First-principles data

crystal  space group  system  method  remark  result
an isolated pair of neutral K and Rh atoms  -  lowest electronic state found, relative to the separate atoms  scalar-relativistic MP2  not checked against measurements; far from CCSD(T), as second order isn't enough  interaction energy ΔE_int at 1.4 Å 15.40 eV; interaction energy ΔE_int at 1.5 Å 8.474 eV; interaction energy ΔE_int at 1.6 Å 4.108 eV
reaction CH3NH* → CH3* + NH* on Si/Ti-terminated C54-TiSi2(131) (axes a < b < c)  -  -  optB88-vdW//rev-vdW-DF2  not checked against measurements  surface reaction energy ΔE, each adsorbate in its own cell -0.91 eV
amorphous SiO2 with 4.1 OH per 100 Å² of surface  -  reaction O-H* + SiMe2(C2H4CF3)(NMe2) → O-SiMe2(C2H4CF3)* + HNMe2 (SiMe2(C2H4CF3)(NMe2) = (dimethylamino)dimethyl(3,3,3-trifluoropropyl)silane), 1.45 nm² cell  ωB97M-V//r2SCAN+rVV10  r2SCAN+rVV10 missed its lab check on barriers; one patch of a glass that a learned potential made; the saddle may be that of another motion; the slab has a lower form  energy barrier with respect to the adsorbed state 0.44 eV; transition-state level, with the zero of energy at the separated reactants -0.67 eV
amorphous form of InGaZnO4  -  In atom (bonded to 6 O; 3.04 Å from the defect) at interstitial H (charge +1; as a hydroxyl; nearest metals Zn at 2.3 Å, Ga at 2.4 Å, Zn at 2.8 Å, In at 3.0 Å and Ga at 3.1 Å)  HSE06 on r2SCAN geometries  such values missed their lab check, which had only other elements; a learned potential made the glass; the structure isn't a minimum in HSE06; includes a lasting rearrangement of the glass  ¹¹⁵In quadrupolar coupling constant C_Q 106 MHz
3C-SiC  F-43m  Fe on Si's site, in its lowest form at each charge  HSE06  the spin is unsure; not checked against measurements  relaxation volume of the defect with charge +1, electron chemical potential at the VBM 0.2 Å3; V_rel (q = +1, EF = CBM) -0.2 Å3; lower bound over defect orientations of the formation energy change per unit tensile biaxial strain in the (001) plane, charge +1, Fermi level at VBM -14 meV/%; max. slope of formation energy vs. (001) biaxial tensile strain across orientational variants of the defect, q = +1, EF = VBM 15 meV/%; lowest slope of formation energy vs. tensile strain among defect orientations, uniaxial stress along [110], charge +1, Fermi level at the valence band maximum -8 meV/%; maximum strain derivative of the defect formation energy over orientations, uniaxial tension along [110], charge state +1, Fermi level at the VBM 8 meV/%
amorphous W65O35  -  melt-quenched, atoms at rest  PBEsol + Kubo-Greenwood  the same calculation in r2SCAN missed its lab check on glasses; its elements have begun to separate, so it may depend on the cell's size; not fully relaxed; a learned potential made the glass  electrical resistivity in the T → 0 limit 237 micro-ohm cm
hydroxyl-terminated monoclinic HfO2(001) with 7.6 bridging OH/nm², loaded with 0.9 HF/nm²  -  1.05 nm² cell  r2SCAN+rVV10  -  average Bader charge, before surface modification, on surface Hf atoms that receive 1 added F 2.69 e; mean Bader charge of surface Hf bonded to 1 added F, after modification 2.76 e; ⟨d(Hf–O)⟩ of the intact back bonds before modification for surface Hf bonded to 1 of the added F atoms 2.093 Å; dbb(Hf–O), mean over intact back bonds, after modification, surface Hf bonded to 1 added F 2.174 Å
vanadium phosphide (VP2)  C2/m, No. 12  -  rev-vdW-DF2  -  atomic volume 13.7 Å³ per atom